First-principles data

We ran r2SCAN meta-GGA on the complex formed by Be on the In site and Mg on the In site in InP (indium monophosphide) (charge 0, Cs symmetry) (remark: the defect has a further local mode, which wasn't calculated; further local modes may be missing) and found that its Be–P separation averaged over 4 neighbours of the defect's beryllium atom (64-site supercell, single-k-point sampling) is 2.207 angstrom, its Mg–P separation averaged over 3 neighbours of the defect's magnesium atom (64-site supercell, single-k-point sampling) is 2.479 angstrom and its net spin magnetic moment is 0 Bohr magnetons.